When orthorhombic Hf1 N3 Y2 (Immm) is calculated with isotropic Eliashberg theory in PBEsol, the superconducting temperature by isotropic Eliashberg theory is 0.3 K. When rhombohedral Cs1 Hg1 Ni3 Se2 (R-3m) is calculated with DFT-r2SCAN (remark: the magnetic order is undecided), the largest atomic moment is 0.34 μB, the magnetisation is 0.06 T, the size of the spin polarisation at Fermi level is 57 % and the lead of parallel spins over the best other order is 0.0 meV per magnetic atom. We ran r²SCAN+rVV10 on Bi2GeTeSe3 (R3m) (remark: without LO-TO splitting) and found that its highest zone-center phonon frequency is 180 cm⁻¹. When Hf3Zr3PdBi2 (P-62m) is calculated with DFT-r2SCAN, the volume is 22.3 Å³ per atom. We ran PBEsol, harmonic on hexagonal Cu1 Si1 Y1 (P63/mmc) and found that its lowest optical phonon at Γ (negative if imaginary) by PBEsol is 71 cm⁻¹, its highest phonon at Γ without the LO shift by PBEsol is 338 cm⁻¹, its lowest phonon among the waves that double the cell (negative if imaginary) by PBEsol is 62 cm⁻¹, its most imaginary phonon (negative, or 0 if there is none) by PBEsol is 0 cm⁻¹, its top of the phonon spectrum by PBEsol is 355 cm⁻¹ and its mean phonon frequency by PBEsol is 187 cm⁻¹. When fluorite-type MgF2 is calculated with r²SCAN+U, the net magnetic moment is 0.00 μB per atom. We ran DFT-r2SCAN on hexagonal Ac1 B1 O3 (P63mc) and found that its shear modulus is 55 GPa and its Young's modulus is 137 GPa. When rhombohedral Ga1 H5 Sr1 (R32) is calculated with DFT-r2SCAN, the formation energy is -0.28 eV per atom. We ran DFT-r2SCAN on rhombohedral Cl6 Cu1 Ta1 (R3) and found that its density is 3.79 g/cm³, its energy above competing phases is 35 meV/atom and its cohesive energy is 3.77 eV/atom. When KIF6 (R-3) is calculated with r²SCAN with spin-orbit coupling, the spin splitting at the valence edge in r2SCAN is 0.000 meV, the Rashba coefficient of the valence edge in r2SCAN is 0.00 eV Å, the spin splitting at the conduction edge in r2SCAN is 0.000 meV, the Rashba coefficient of the conduction edge in r2SCAN is 0.00 eV Å and the valley splitting of the valence edge in r2SCAN is 0.000 meV. When B2 ScAl (Pm-3m) is calculated with r²SCAN+rVV10, the net magnetic moment is 0.00 μB per atom. When monoclinic Ba1 F5 La1 (Cm) is calculated with DFT-HSE06, the computed least direct gap is 9.06 eV. When monoclinic H1 K2 O4 Ta1 (Cm) is calculated with DFT-r2SCAN, the density is 5.06 g/cm³, the energy above competing phases is 9 meV/atom and the cohesive energy is 5.26 eV/atom. We ran r²SCAN+rVV10 on cubic Ag3 Nb1 Te4 (P-43m) and found that its density is 6.04 g/cm³, its energy above competing phases is 9 meV/atom and its cohesive energy is 3.54 eV/atom. We ran DD-r²SCANH with spin-orbit coupling on delafossite CuCoO2 and found that its excess of the least direct gap over the band gap by DD-r2SCANH is 0.76 eV. We ran Boltzmann equation in PET-OMAD, on a structure that the potential relaxed and DFT didn't on orthorhombic Se4 Sn1 Sr2 (Ama2) (temperature: 300) and found that its mean lattice thermal conductivity at 300 K by the Boltzmann equation in a learned potential is 0.40 W/(m K), its lattice thermal conductivity in its best direction at 300 K by the Boltzmann equation in a learned potential is 0.41 W/(m K), its lattice thermal conductivity in its worst direction at 300 K by the Boltzmann equation in a learned potential is 0.39 W/(m K), its ratio of the best direction's lattice thermal conductivity to the worst's at 300 K by the Boltzmann equation in a learned potential is 1.06, its mean lattice thermal conductivity with one isotope of each element at 300 K by the Boltzmann equation in a learned potential is 0.40 W/(m K) and its mean width of the phonons, as a share of their frequency, at 300 K by the Boltzmann equation in a learned potential is 5.6 %.